First-principles data

We ran MS1 on IrBiSe (space group P213) (-1.6% uniaxial strain along [111]) and found that its calculated E_gap is 0.60 eV.